According to RPBE-D3(0) on r2SCAN+rVV10 geometries, a single HF molecule on free-standing monolayer hexagonal BN with a four-ring, pyrene-like nanopore of 16 missing atoms, rimmed by 10 atoms each with one H (relaxed defect with distinct sides, one designated upper) (remark: r2SCAN+rVV10 missed its lab check on the few such cases measured; partly strain, at r2SCAN+rVV10's lattice constant) has a barrier to pass through the sheet from its deepest physisorption well of 0.058 eV.